According to r2SCAN, a (11-20) slab of CsLuTe2 (#194) (4.4 Å thick) has a γ_surf of 0.25 J/m^2.
At the HSE06 level, the (110) surface of SrPbSe2 (P4/mmm) (18.4 Å film) (remark: doubtful) shows a γ_surf of 0.15 J/m^2.
At the PBEsol level, a (110) slab of Pd3NiCu2 (#123) (8.3 Å thick) shows a γ_surf of 1.83 J/m^2.
At the PBEsol level, a (100) slab of Ru3CoAl4 (#139) (8.3 Å thick) shows a γ_surf of 2.54 J/m^2.